Calculated properties

When trigonal InSbSSe$_{2}$ (space group #156) (under +4.5% shear between [11-20] and [1-100]) is calculated with r2SCAN+D3(BJ), the mean nearest-neighbor separation is 2.678 Å, the min. In–1NN distance is 2.639 Å and the longest center-to-vertex distance in the In coordination polyhedron is 3.052 Å.
When cubic La$_{4}$O (space group #221) ((110) plane strained biaxially by -2.4%, remaining dimensions unchanged) is calculated with r²SCAN, the mean nearest-neighbor separation is 2.760 Å, the min. O–1NN distance is 2.537 Å and the longest center-to-vertex distance in the O coordination polyhedron is 2.568 Å.
When orthorhombic Hg$_{4}$STe$_{3}$ (space group #38) is calculated with r²SCAN (remark: doubtful: two programs disagree under PBEsol), the mean nearest-neighbor separation is 2.707 Å and the lattice parameter c is 12.79 Å.
When AlB2-type ZrB$_{2}$ (under +1.5% shear between [0001] and [1-100]) is calculated with r²SCAN, the mean nearest-neighbor separation is 2.062 Å, the min. B–1NN distance is 1.829 Å and the longest center-to-vertex distance in the B coordination polyhedron is 1.829 Å.
We ran r²SCAN on tetragonal SrZn$_{2}$ (space group #129) (constrained to the SrAl$_{2}$ lattice) and found that its mean nearest-neighbor separation is 2.860 Å and its ⟨d$_{NN}$⟩ (Zn site, 4-fold coordination) is 2.625 Å.
We ran r2SCAN+D3(BJ) on W3MoS4Te4 (space group P3m1) (-3% biaxial strain in the (0001) plane, other dimensions held) and found that its mean nearest-neighbor separation is 2.524 Å, its min. S–1NN distance is 2.397 Å and its longest center-to-vertex distance in the S coordination polyhedron is 2.420 Å.
We ran r²SCAN on rhombohedral Cu$_{3}$Pt (space group #166) (constrained to the Cu$_{3}$Ni lattice) and found that its mean nearest-neighbor separation is 2.439 Å and its ⟨d$_{NN}$⟩ (Pt site, 8-fold coordination) is 2.439 Å.
We ran GGA-PBEsol on orthorhombic MgSn$_{3}$O$_{4}$ (space group #63) (constrained to the MgZn$_{3}$O$_{4}$ lattice) and found that its mean nearest-neighbor separation is 1.918 Å and its ⟨d$_{NN}$⟩ (Sn site, 4-fold coordination) is 2.199 Å.
When tetragonal Ba$_{2}$VS$_{2}$Se$_{2}$ (space group #139) (constrained to the Ba$_{2}$TaS$_{2}$Se$_{2}$ lattice) is calculated with r²SCAN, the mean nearest-neighbor separation is 2.733 Å and the ⟨d$_{NN}$⟩ (V site, 6-fold coordination) is 2.486 Å.
When Ba2N2I (space group C2/c) (on the lattice of Ba2N2Br) is calculated with r²SCAN, the mean nearest-neighbor separation is 2.221 Å and the ⟨d$_{NN}$⟩ (I site, 6-fold coordination) is 3.483 Å.
When tetragonal GeTe$_{2}$ (space group #139) (constrained to the SnTe$_{2}$ lattice) is calculated with rVV10, the mean nearest-neighbor separation is 2.888 Å and the ⟨d$_{NN}$⟩ (Ge site, 5-fold coordination) is 3.076 Å.
When tetragonal Ag$_{2}$HgGeTe$_{4}$ (space group #82) ((001) plane strained biaxially by +1.5%, remaining dimensions unchanged) is calculated with r²SCAN, the mean nearest-neighbor separation is 2.717 Å, the min. Ge–1NN distance is 2.644 Å and the longest center-to-vertex distance in the Ge coordination polyhedron is 2.644 Å.